bare Ru(0001) surface, ordered monolayer of the carboxylic acid C13H23F3O2 (R-COOH → RCOO* + ½ H2, R = 12,12,12-trifluorododecyl) by optB88-vdW on rev-vdW-DF2 geometries (remark: this kind of calculation missed its lab check) → grafting density σ with minimum energy per molecule (σ = 3.17, 3.97 or 4.54) 4.54 molecules/nm²
unfunctionalized Cu2O(111), ordered monolayer of the sulfonic acid C18H38O3S (R-SO3H → RSO3* + H*, R = octadecyl, H* on a surface anion) by rev-vdW-DF2 (remark: this kind of calculation missed its lab check; a non-stoichiometric surface may be more stable; at one density or more, not every molecule is bonded to the surface; at one density or more, protons moved, so the layer isn't quite the equation's product; at one density or more, includes a rearrangement of the surface) → packing density with the lower energy per molecule (3.23 vs. 4.84) 3.23 molecules/nm²
bare α-Al2O3(0001), ordered monolayer of the amine C6H7N (R-NH2 → RNH2*, R = phenyl) by rev-vdW-DF2 (remark: this kind of calculation missed its lab check) → grafting density σ with minimum energy per molecule (σ = 2.56, 3.41 or 5.11) 2.56 molecules/nm²
pristine m-WO3(001), ordered monolayer of the thiol C12H10S (R-SH → RS* + H*, R = biphenyl-4-yl, H* on a surface anion) by optB88-vdW on rev-vdW-DF2 geometries (remark: this kind of calculation missed its lab check; at one density or more, protons moved, so the layer isn't quite the equation's product) → packing density with the lower energy per molecule (1.84 vs. 3.69) 3.69 molecules/nm²
bare Mo(110) surface, ordered monolayer of the alkyne C6H10 (R-C≡CH → RCC* + ½ H2, R = butyl) by rev-vdW-DF2 (remark: this kind of calculation missed its lab check) → grafting density σ with minimum energy per molecule (σ = 3.58, 4.09 or 4.77) 3.58 molecules/nm²
unfunctionalized TiN(100), ordered monolayer of the thiol C18H38S (R-SH → RS* + ½ H2, R = octadecyl) by optB88-vdW on rev-vdW-DF2 geometries (remark: this kind of calculation missed its lab check) → grafting density σ with minimum energy per molecule (σ = 3.2, 3.74 or 4.48) 4.48 molecules/nm²
bare Co(0001), ordered monolayer of the amine C8H19N (R-NH2 → RNH2*, R = octyl) by r2SCAN+rVV10 on rev-vdW-DF2 geometries (remark: this kind of calculation missed its lab check) → grafting density σ with minimum energy per molecule (σ = 3.81, 4.76 or 5.44) 3.81 molecules/nm²
α-cristobalite SiO2(101) (4.9 single silanols/nm²), ordered monolayer of the silanetriol C6H8O3Si (O-H* + R-Si(OH)3 → O-Si(OH)2R* + H2O, R = phenyl) by rev-vdW-DF2 (remark: this kind of calculation missed its lab check; the silanes aren't cross-linked; at one density or more, includes a rearrangement of the surface) → packing density with the lower energy per molecule (2.45 vs. 4.9) 2.45 molecules/nm²
bare Cu(100) surface, ordered monolayer of the amine C8H19N (R-NH2 → RNH2*, R = octyl) by r2SCAN+rVV10 on rev-vdW-DF2 geometries (remark: this kind of calculation missed its lab check; at one density or more, not every molecule is bonded to the surface) → grafting density σ with minimum energy per molecule (σ = 3.94, 4.51 or 5.26) 3.94 molecules/nm²
clean anatase TiO2(101) surface, ordered monolayer of the phosphonic acid C10H6F17O3P (R-PO(OH)2 → RPO3H* + H*, R = 1H,1H,2H,2H-perfluorodecyl, H* on a surface anion) by BEEF-vdW on rev-vdW-DF2 geometries (remark: this kind of calculation missed its lab check) → grafting density σ with minimum energy per molecule (σ = 2.07, 2.58 or 3.45) 3.45 molecules/nm²
bare Ir(111) surface, ordered monolayer of the phosphonic acid C8H19O3P (R-PO(OH)2 → RPO3H* + ½ H2, R = octyl) by BEEF-vdW on rev-vdW-DF2 geometries (remark: this kind of calculation missed its lab check) → grafting density σ with minimum energy per molecule (σ = 3.93, 4.49 or 5.24) 4.49 molecules/nm²
bare monoclinic HfO2(001), ordered monolayer of the alcohol C12H26O (R-OH → RO* + H*, R = dodecyl, H* on a surface anion) by r2SCAN+rVV10 on rev-vdW-DF2 geometries (remark: this kind of calculation missed its lab check; at one density or more, includes a rearrangement of the surface) → packing density with the lower energy per molecule (2.53 vs. 3.79) 3.79 molecules/nm²
bare Au(111), ordered monolayer of the alkyne C20H38 (R-C≡CH → RCC* + ½ H2, R = octadecyl) by r2SCAN+rVV10 on rev-vdW-DF2 geometries (remark: this kind of calculation missed its lab check; without the herringbone reconstruction) → grafting density σ with minimum energy per molecule (σ = 3.92, 4.58 or 5.49) 3.92 molecules/nm²
bare Ta(110) surface, ordered monolayer of the carboxylic acid C13H26O2 (R-COOH → RCOO* + ½ H2, R = dodecyl) by rev-vdW-DF2 (remark: this kind of calculation missed its lab check; at one density or more, a carboxylate has bent over, and binds through its carbon too) → grafting density σ with minimum energy per molecule (σ = 3.72, 4.35 or 5.21) 3.72 molecules/nm²
pristine m-ZrO2(-111), ordered monolayer of the sulfonic acid C12H26O3S (R-SO3H → RSO3* + H*, R = dodecyl, H* on a surface anion) by BEEF-vdW on rev-vdW-DF2 geometries (remark: this kind of calculation missed its lab check) → packing density with the lower energy per molecule (2.25 vs. 4.51) 2.25 molecules/nm²
unfunctionalized GaN(10-10), ordered monolayer of the thiol C8H18S (R-SH → RS* + H*, R = octyl, H* on a surface anion) by optB88-vdW on rev-vdW-DF2 geometries (remark: this kind of calculation missed its lab check) → grafting density σ with minimum energy per molecule (σ = 2.43, 3.04 or 4.06) 3.04 molecules/nm²
bare W(110), ordered monolayer of the alkyne C8H6 (R-C≡CH → RCC* + ½ H2, R = phenyl) by optB88-vdW on rev-vdW-DF2 geometries (remark: this kind of calculation missed its lab check) → grafting density σ with minimum energy per molecule (σ = 3.54, 4.04 or 4.72) 3.54 molecules/nm²